Computed values

1. hexagonal close-packed zirconium: r2SCAN shear elastic modulus 41 GPa, Young's modulus E 108 GPa [measured: shear modulus 36.2 GPa (hcp, commercially pure (unalloyed reactor grade and grade 702)), Young's modulus 94.5 GPa]
2. Mn5O8 (31-1) surface (space group C2/m): r2SCAN+U surface energy per unit area 0.96 J m-2
3. Ga2Rh2Ba (101) surface (space group Fddd): r2SCAN work function Φ 3.54 eV
4. Ni15PtGe4 (space group P4/mmm): r2SCAN, Reuss's bound at 300 K r2SCAN Reuss-averaged bulk modulus at 300 K 200.6 GPa